Formula  Symmetry  Method  Result
Cr3Ni  Pm-3n  r²SCAN  ε_2^inter(3 eV) 25; ε_2^inter(5 eV) 11
Sc3Ti  Imm2, #44  r²SCAN  heat of formation 0.06 eV/atom